Simulation summary

[DFT (r2SCAN)] Pca2₁ Hf0.5Zr0.5O2 with 6.25% Sr on cation sites, compensated by vacancies on 3.12% of O sites, (111) film under +2% biaxial strain, one quasirandom Hf15Zr15Sr2O62 supercell, lowest of the unconstrained polarization-reversal paths found, 32 f.u. reversed (remark: not checked against measurements): barrier height for polarization switching = 32.9 meV per formula unit
[HSE06 on r²SCAN+rVV10 geometries] wurtzite Al0.75Sc0.25N with Hf on 6.25% of the cation sites and compensating vacancies on 2.08% of the cation sites, (0001) film at -3% biaxial strain, one quasi-random Al32Sc12Hf3N48 cell, uniform polarization reversal through the layered hexagonal structure (remark: not checked against measurements): barrier height for polarization switching = 386.9 meV per formula unit
[DFT (r2SCAN)] Pca2₁ HfO2 with 6.25% La on cation sites, compensated by vacancies on 1.56% of O sites, -1% biaxially strained (111) film, disorder represented by a single Hf30La2O63 SQS, concerted polarization flip via Pbcm as the oxygens pass between cations from one side of their plane to the other (remark: not checked against measurements): barrier height for polarization switching = 159.8 meV per formula unit, reaction energy of polarization switching, E_final − E_initial, without dopant rearrangement = 9.3 meV per formula unit, P_s along c (ΔP/2) = 66.7 μC/cm2
[r²SCAN+rVV10] polar orthorhombic (Pca21) Hf0.5Zr0.5O2 with Gd on 6.25% of the cation sites and compensating vacancies on 1.56% of the O sites, (001) film at +2% biaxial strain, one quasi-random Hf15Zr15Gd2O63 cell, uniform polarization reversal with oxygen crossing the cation planes, through Pbcm (remark: not checked against measurements): barrier height for polarization switching = 149.4 meV per formula unit, reaction energy of polarization switching, E_final − E_initial, without dopant rearrangement = 5.2 meV per formula unit, P_s along c (ΔP/2) = 68.8 μC/cm2
[DFT (LDA)] wurtzite-type AlN with magnesium substituted on 16.7% and germanium on 16.7% of the cation sites, σ = 0, Al32Mg8Ge8N48 SQS (one configuration), homogeneous P reversal, wurtzite → h-BN-like → inverted wurtzite (remark: not checked against measurements): barrier height for polarization switching = 216.8 meV per formula unit, reaction energy of polarization switching, E_final − E_initial, without dopant rearrangement = -2.4 meV per formula unit, P_s along c (ΔP/2) = 134.0 μC/cm2
[HSE06 on r²SCAN+rVV10 geometries] Sr/W co-substituted Pca2₁ Hf0.5Zr0.5O2 (Sr on 6.25% of cation sites, W on 6.25% of cation sites), fully relaxed at zero stress, one Hf14Zr14Sr2W2O64 special quasirandom structure, uniform switching path that exchanges the polar and spacer layers (remark: not checked against measurements): barrier height for polarization switching = 23.7 meV per formula unit
[DFT (LDA)] polar orthorhombic (Pca21) HfO2 with Gd on 6.25% of the cation sites and compensating vacancies on 1.56% of the O sites, (111) film at -3% biaxial strain, one quasi-random Hf30Gd2O63 cell, uniform polarization reversal with the polar and spacer layers swapping roles (remark: not checked against measurements): barrier height for polarization switching = 45.9 meV per formula unit, reaction energy of polarization switching, E_final − E_initial, without dopant rearrangement = 21.3 meV per formula unit, P_s along c (ΔP/2) = 56.8 μC/cm2
[DFT (LDA)] La/V co-substituted Pca2₁ ZrO2 (La on 3.12% of cation sites, V on 3.12% of cation sites), fully relaxed at zero stress, one Zr30LaVO64 special quasirandom structure, uniform switching path that exchanges the polar and spacer layers (remark: not checked against measurements): barrier height for polarization switching = 20.1 meV per formula unit, reaction energy of polarization switching, E_final − E_initial, without dopant rearrangement = -2.4 meV per formula unit, P_s along c (ΔP/2) = 51.5 μC/cm2